First-principles data

P63mc CdS(10-10) on R-3m CdCN2(01-12)
functional: r2SCAN+rVV10
work of separation: 0.511 J/m^2
shortest interatomic distance across the interface: 2.36 angstrom
interfacial dipole: 0.785 eV